According to PBEsol, wurtzite GaN with Be on 8.33% of the cation sites and Sn on 8.33% of the cation sites (stress-free, one quasi-random Ga40Be4Sn4N48 cell, single domain) (remark: not checked against measurements) has an e33 piezoelectric coefficient of 0.78 C m⁻², an e31 piezoelectric coefficient of -0.44 C m⁻², an e15 piezoelectric coefficient of -0.29 C m⁻² and an effective piezoelectric stress coefficient e$_{31}$,f of a clamped film of -0.64 C m⁻².
At the LDA level, Al–Ce co-doped polar o-phase Hf$_{0.5}$Zr$_{0.5}$O$_2$ (Pca2_1) with Al on 12.5% and Ce on 6.25% of cation sites, compensated by vacancies on 3.12% of O sites (fully relaxed, one Hf$_{13}$Zr$_{13}$Al$_4$Ce$_2$O$_{62}$ special quasirandom structure (SQS), single-domain, x_1 along the long axis and x_3 along P, with P referenced to fluorite) (remark: not checked against measurements) shows an e33 piezoelectric coefficient of -2.16 C m⁻², an e31 piezoelectric coefficient of -0.51 C m⁻², an e32 piezoelectric coefficient of -2.17 C m⁻², an e15 piezoelectric coefficient of 0.09 C m⁻² and an e24 piezoelectric coefficient of 0.83 C m⁻².